DFT results

Task: estimate the r2SCAN result for YNaGe$_2$S$_4$ (P2/m).
Answer: effective mass of electrons 0.60 m_e

Q: What does r²SCAN-L give for ordered Cd$_{0.2}$Mg$_{0.8}$S$_{0.4}$Se$_{0.6}$ (I$\bar{4}$m2)?
A: The effective mass of electrons is 0.24 m_e.

Q: What does rVV10 give for C$_4$H$_8$N$_{10}$O$_8$ (P$\bar{1}$) (+3% biaxial strain parallel to (001), zero out-of-plane strain) (remark: doubtful)?
A: The effective mass of electrons is 5.95 m_e.

Q: What does PBEsol give for CuY2PSe2 (I-4m2)?
A: The effective mass of electrons is 1.10 m_e.

Task: estimate the LDA result for W$_3$Se$_2$Te$_4$ (P3m1) (-1.6% uniaxial strain parallel to [1$\bar{1}$00]).
Answer: effective mass of electrons 0.46 m_e

Q: What does AM05 give for monoclinic I₅TlZn₂ (C2, No. 5) (on the lattice of CsZn2I5) (remark: doubtful)?
A: The effective mass of electrons is 0.98 m_e.

Task: estimate the optB86b-vdW result for AtIBr$_2$ (Cmc2$_1$) (remark: doubtful).
Answer: effective mass of electrons 0.33 m_e

Q: What does PBEsol give for YTaNi$_2$Sn$_2$ (R3m)?
A: The effective mass of electrons is 0.43 m_e.

Q: What does vdW-DF2 give for 1T-HfSe2 (P-3m1) (-1.5% uniaxial strain along [0001])?
A: The effective mass of electrons is 0.58 m_e.

Task: estimate the r2SCAN result for CuBSSe (Cc).
Answer: effective mass of electrons 0.43 m_e

Task: estimate the vdW-DF-cx result for C$_4$OS$_5$ (Pc) (at 2 GPa).
Answer: effective mass of electrons 1.51 m_e

Q: What does rev-vdW-DF2 give for BaAg$_2$C$_2$O$_6$ (P$\bar{3}$) (in the unit cell of PbAg$_2$C$_2$O$_6$)?
A: The effective mass of electrons is 0.70 m_e.

Q: What does r²SCAN+D3(BJ) give for LiIrS$_2$ (P$\bar{3}$m1)?
A: The effective mass of electrons is 0.57 m_e.

Task: estimate the PBEsol result for BeTe (beryllium telluride) (F$\bar{4}$3m) (-2.4% uniaxial strain parallel to [110]).
Answer: effective mass of electrons 0.33 m_e

Q: What does r2SCAN give for CaTiPb$_2$O$_6$ (P4mm) (+1.5% biaxial strain parallel to (001))?
A: The effective mass of electrons is 0.33 m_e.

Task: estimate the r²SCAN+D3(BJ)-ATM result for C7H8O2Te (P-1).
Answer: effective mass of electrons 2.37 m_e

Q: What does r2SCAN give for Ag2SiS3 (Cc)?
A: The effective mass of electrons is 0.23 m_e.

Q: What does r2SCAN give for Ba4Ge3O10 (I4/mmm)?
A: The effective mass of electrons is 0.30 m_e.

Q: What does r2SCAN give for C$_2$H$_6$Mg (P2$_1$/c)?
A: The effective mass of electrons is 0.44 m_e.

Q: What does rev-vdW-DF2 give for Ga$_2$Zn$_2$O$_5$ (P$\bar{3}$m1)?
A: The effective mass of electrons is 0.24 m_e.

Q: What does PBEsol give for B1 rubidium fluoride (+1% uniaxial strain parallel to [001])?
A: The effective mass of electrons is 0.47 m_e.

Task: estimate the TPSS result for CsCl-type cesium bromide.
Answer: effective mass of electrons 0.32 m_e

Task: estimate the PBEsol result for ordered Al$_{0.5}$Ga$_{0.5}$NbO$_4$ (Cm) (remark: doubtful).
Answer: effective mass of electrons 1.42 m_e

Q: What does r2SCAN give for rhombohedral Al₅GaInP₇ (R3m, No. 160) (-1% biaxial strain in the (0001) plane)?
A: The effective mass of electrons is 0.33 m_e.

Task: estimate the r2SCAN result for Sr$_2$Cu$_2$CdO$_2$Se$_2$ (I4/mmm).
Answer: effective mass of electrons 0.17 m_e

Task: estimate the vdW-DF2 result for BaGa$_2$PbO$_6$ (R$\bar{3}$).
Answer: effective mass of electrons 0.33 m_e

Task: estimate the TASK result for BaYLiTe$_3$ (P2$_1$/m).
Answer: effective mass of electrons 0.43 m_e

Q: What does TASK give for Tl$_2$ZnF$_4$ (I4/mmm)?
A: The effective mass of electrons is 0.53 m_e.

Task: estimate the r2SCAN result for a nanosheet of MgCl$_2$ (magnesium dichloride) (biaxial in-plane strain ε = +0.5%).
Answer: effective mass of electrons 0.40 m_e

Q: What does r²SCAN+D3(BJ) give for CO$_2$ (carbon dioxide) (C2/c) (at 1.5 GPa)?
A: The effective mass of electrons is 0.68 m_e.

Q: What does r2SCAN give for LaAuO2 (P2/c)?
A: The effective mass of electrons is 0.46 m_e.

Q: What does LDA give for In$_4$SnS$_4$ (Pa$\bar{3}$)?
A: The effective mass of electrons is 0.15 m_e.